Crystal & Space group & Case & Theory & Remark & E$_{form}$ [eV] \\
\hline
Pb$_8$S$_3$Se$_3$Te$_2$ & Pm, No. 6 & F$_\text{i}$[0], vs. pure elements, 32 atoms/cell & LDA & doubtful: it includes the strain energy of another functional's geometry & -2.4 \\
copper(II) oxide (CuO) & I4/m, No. 87 & H$_\text{i}$[0], 32-atom supercell, O-rich conditions & HSE06 & doubtful: it includes the strain energy of another functional's geometry & -0.6 \\
Rh$_4$CuZnGa$_2$ & P4/mmm, No. 123 & Rh$_\text{Zn}$[0], vs. pure elements, 32 atoms/cell & r2SCAN & - & 1.9 \\
Ag2Cr3TaS8 & R-3m & neutral S vacancy (next to 1 Ag and 3 Cr), 28-atom cell, from the pure elements & r2SCAN+rVV10 & doubtful: it includes the strain energy of another functional's geometry & 2.9 \\